DFT results

Cd3Zn3S5Se in Pmm2, at 4 GPa by r2SCAN → theoretical VBM–CBM gap 0.0 eV
ordered Si$_{1.5}$Sn$_{0.5}$C in P3m1, +2.4% biaxial strain in the (0001) plane, other dimensions held by PBE → strain energy 12.63 meV atom⁻¹, average in-plane stress (tensile positive) 5.145 GPa
CuPt-ordered Ga$_{0.5}$Al$_{0.5}$As in R3m by SevenNet-0 (machine-learned potential) → B$_{0}$ 63 GPa
In$_{8}$P$_{5}$As$_{2}$Sb in R3m by PBEsol → volume per atom 27 A^3/atom
InP in R-3m by PBE+D3 → theoretical lowest direct bandgap 0.530 eV; vs experiment: InP (zincblende, F-43m): band gap = 1.34 eV (300 K, direct)
LiHZnP2O7 in P-1 by PBE → D$_{calc}$ 3.197 g/cm3, mean nearest-neighbor separation 1.534 Å, lattice parameter a 6.414 Å, b 6.421 Å, lattice constant c 6.862 Å, mean bond length between the Li site and its 9 nearest neighbours 2.477 Å
SiC in P3m1, +2.4% biaxial strain in the (10-10) plane, other dimensions held by PBE+D4 → theoretical lowest direct bandgap 2.992 eV; vs experiment: unstrained SiC (3C, F-43m): smallest direct gap = 6.0 eV (298 K)
VRuN2 in P-6, on the lattice of TaRuN2 by PBEsol → mean nearest-neighbor separation 2.014 Å, mean bond length between the V site and its 6 nearest neighbours 2.134 Å